DFT results

Formula, Symmetry, Functional, Remark, Formation energy [eV/atom]
Ga2InPAs2, P3m1, PBEsol+D3, doubtful: it includes the strain energy of another functional's geometry, -0.3